Calculated properties

[DFT (PBEsol)] Rh2AgGa3 (space group P4/mmm): density of electronic states g(E) within roughly 0.2 eV on either side of the Fermi level = 0.354 states/eV per atom, isotropic shear modulus μ (Hill approximation) = 37.80 GPa, Young's modulus (Voigt–Reuss–Hill average) = 104.5 GPa, C11 = 218.3 GPa, C12 = 121.3 GPa, C13 = 131.2 GPa